LDA run on orthorhombic MgGeZn2SO3 [Pmm2] (remark: doubtful: the cell and its end members may not have kept one structure) finished: mixing energy relative to MgGeZn2O4 and MgGeZn2S4 in the Pmm2 structure = 35.78 meV/atom